{"compound": "threefold vacancy in polar HfO2 at Δμ(O) = −1.5 eV", "method": "VASP (PBEsol, Makov-Payne)", "relaxation energy E_rel of the first electron [eV]": 1.01, "optical depth of the first trapped electron [eV]": 2.86, "effective electron correlation energy U [eV]": 0.431, "binding energy (BE) [eV]": 0.000}